r2SCAN gives P migration by the interstitial mechanism in RhSi [Pnma] (at rest P takes a site of Si and pushes that atom out, at the highest saddle for diffusion in three dimensions, P next to 4 Si and 6 Rh, host Si displaced off the lattice sites) a lowest of the three local vibrational mode energies of P (host atoms fixed) of 34 meV, an intermediate ħω of the three localized P modes in a rigid host lattice of 42 meV and a highest vibrational mode energy ħω of P (host atoms fixed) of 54 meV.